Computed values

Task: estimate the HSEsol+SOC result for Bi substituting for Zr (site 1 of 4) in HfZr4Se7Te3 [P3m1] (25% Bi).
Answer: density of states within about 0.4 eV of the Fermi level 0.179 states/eV per atom

Task: estimate the DFT-PBEsol result for Al substituting for Sn (site 1 of 3) in Bi2Sn3As6 [Cm] (1 in 9).
Answer: density of states within about 0.4 eV of the Fermi level 0.295 states/eV per atom